DFT results

## B2 CoFe (Pm-3m)
PET-OMat-S (machine-learned potential) results
relative total energy (Cmmm phase taken as zero): -43.07 meV per atom

## MoMn (No. 166)
GGA-PBE results
remark: not the ground state; doubtful
relative total energy (Cmmm phase taken as zero): 229.5 meV per atom

## BiTaSe4 (No. 141)
r2SCAN meta-GGA results
remark: doubtful: it includes the strain energy of another functional's geometry
relative total energy (Cmmm phase taken as zero): -62.68 meV per atom

## TiSi (Fm-3m)
TPSS results
remark: doubtful: it includes the strain energy of another functional's geometry
relative total energy (Cmmm phase taken as zero): 134.2 meV per atom